Simulation summary

## AlN (aluminium nitride), Re_Al, charge +3, spin 1/2, about Cs symmetry, nucleus: Al with 4 N at 1.86 to 2.01 Å, 3.23 Å from the atom with the most spin
r2SCAN on HSE06 geometries results
aluminum-27 nuclear quadrupole coupling eQV_zz/h: 10.6 MHz
integrated spin magnetization in the atom's Voronoi volume: 0.013 electrons